Computed values

According to r2SCAN+rVV10, BiO6Sr2Ta in Pmm2 has a volume per atom of 16.5 Å³/atom.
At the PBE0@PBE level, O4SiSn in Cmmm (-0.75% isotropic strain within the (010) plane) shows a computed band gap of 4.96 eV.
According to DFT (PBEsol), MgCd3ZnTe5 in Cm has a formation energy of -0.46 eV/atom.
According to DFT (PBEsol), BrPSc2 in P4/mmm (at 8 gigapascals) (remark: without LO-TO splitting) has an ω_max(Γ) of 261 cm^-1.